## strontium iridium gallium germanide (SrIr4Ga2Ge4) (I-42m, tetragonal), (001) surface plane, 8.9 Å thick film
HSE06 hybrid DFT results
E_vac − E_F: 4.73 eV

## palladium gold tin antimonide (PdAu2Sn2Sb2) (C2/m, monoclinic), (110) surface plane, 11.9 Å thick film
DFT (PBEsol) results
E_vac − E_F: 4.46 eV

## scandium telluride (ScTe3) (Cmcm, orthorhombic), nanosheet, number of layers: 2
r2SCAN meta-GGA results
E_vac − E_F: 4.71 eV

## Hf-Zr-Co compound Hf5ZrCo4 (P4/mmm, tetragonal), (110) surface plane, 6.7 Å thick film
DFT (PBEsol) results
E_vac − E_F: 3.94 eV